DFT results

## NbCo$_{2}$Ir (Fm$\bar{3}$m, #225)
DFT (LDA) results
net spin moment: 0.40 Bohr magnetons per atom

## Pb$_{2}$TiTaO$_{6}$ (P4/mmm, #123)
DFT (r2SCAN) results
formation enthalpy: -2.45 eV per atom

## Fe$_{4}$CoIn$_{2}$ (R$\bar{3}$m, #166), uniaxial strain ∥ [0001]: +1.5%, transverse dimensions constant
PBEsol+DMFT results
largest paramagnetic-state d-shell local moment at long times: 2.184 μB
instantaneous d-shell moment (maximum over sites): 2.534 μB

## BaP2O6 (C2/c), on the lattice of BaAs2O6
hybrid DFT (HSE06) results
calculated lowest direct band-gap energy E$_{dir}$: 6.380 eV

## KRbCd$_{2}$Sb$_{2}$Cl$_{12}$ (C2, #5), in the KRbCd$_{2}$Ir$_{2}$Cl$_{12}$ lattice
hybrid DFT (HSE06) results
calculated E$_{gap}$: 4.19 eV

## Sn$_{3}$Si$_{3}$C$_{4}$Ge$_{2}$ (Cm, #8)
DFT (LDA) results
remark: doubtful: it includes the strain energy of another functional's geometry
formation enthalpy: 0.58 eV per atom

## C$_{6}$H$_{2}$Cl$_{2}$O$_{4}$ (P2$_{1}$/c, #14), ε$_{biax}$ = -2% in the (001) plane
HSE06+D3 results
calculated E$_{gap}$: 2.01 eV

## Mg$_{2}$Cd$_{3}$S$_{2}$Te$_{3}$ (R3m, #160), in the Mg$_{2}$Zn$_{3}$S$_{2}$Te$_{3}$ lattice
DFT (r2SCAN) results
average nearest-neighbor distance: 2.535 Å
mean distance between the cadmium site and the 4 closest atoms: 2.606 Å

## Rb$_{2}$Hg$_{3}$Pb$_{2}$S$_{8}$ (P$\bar{1}$, #2)
AM05 results
remark: doubtful: it includes the strain energy of another functional's geometry
formation enthalpy: -0.40 eV per atom

## Y3InS6 (Cmc21), -0.75% uniaxial strain along [100]
hybrid DFT (HSE06) results
calculated E$_{gap}$: 3.02 eV

## Co$_{2}$Pt$_{2}$Ni$_{7}$ (C2/m, #12)
PET-OMat-S (machine-learned potential) results
bulk modulus B$_{0}$: 204 GPa

## MoTiGaC (P-3m1)
vdW-DF3-opt2 results
calculated E$_{gap}$: 0.00 eV

## MgRh$_{4}$ZnGa$_{2}$ (P4/mmm, #123), ordered, space group P4/mmm, 67% unlike pairs
PBEsol+DMFT results
largest paramagnetic-state d-shell local moment at long times: 0.026 μB
instantaneous d-shell moment (maximum over sites): 1.108 μB
ratio of the quasiparticle effective mass to the band mass: 1.114

## CaYB$_{2}$S$_{6}$ (R$\bar{3}$, #148), under 1 GPa pressure
CHGNet 0.3.0 (machine-learned potential) results
volume per atom: 22.1 Å³/atom

## tetraindium tritelluride (Pnnm, #58), (100) biaxial strain, ε$_{∥}$ = -4.5%, ε$_{⊥}$ = 0
DFT (r2SCAN) results
average nearest-neighbor distance: 2.855 Å
shortest center-to-vertex distance in the In coordination polyhedron: 2.752 Å
d$_{max}$ from In to its first coordination shell: 3.366 Å

## Ir$_{4}$Bi$_{4}$TeS$_{3}$ (R3, #146)
LAK results
volume per atom: 22.0 Å³/atom

## TiW2TaCo8 (P3m1)
EAM (force field) results
volume per atom: 12.9 Å³/atom

## PdAgZnAl (F$\bar{4}$3m, #216)
AM05 results
calculated E$_{gap}$: 0.00 eV

## ZnN$_{6}$ (C2, #5), under 2 GPa pressure
DFT (r2SCAN) results
unit-cell edge length a: 11.06 Å
b lattice parameter: 5.346 Å
lattice parameter c: 6.533 Å
calculated density: 2.752 g/cc
average nearest-neighbor distance: 1.281 Å
shortest center-to-vertex distance in the Zn coordination polyhedron: 1.952 Å

## Mo$_{2}$WN (P6$_{3}$/mmc, #194)
hybrid DFT (HSE06) results
calculated E$_{gap}$: 0.00 eV

## Fe$_{6}$NO (R$\bar{3}$, #148)
DFT (r2SCAN) results
net spin moment: 2.19 Bohr magnetons per atom

## Sn$_{3}$Si$_{2}$C$_{3}$ (Fmm2, #42)
DFT (r2SCAN) results
remark: doubtful: it relaxed to a cell whose proportions differ from the given one's by over 8%
DOS near E$_{F}$ (about ±0.2 eV): 0.510 states/eV per atom

## In$_{2}$SnGeS$_{4}$ (P2/m, #10)
PET-OMat-S (machine-learned potential) results
formation enthalpy: -0.35 eV per atom

## gray arsenic, under 1 GPa pressure
LDA+SOC results
DOS near E$_{F}$ (about ±0.2 eV): 0.084 states/eV per atom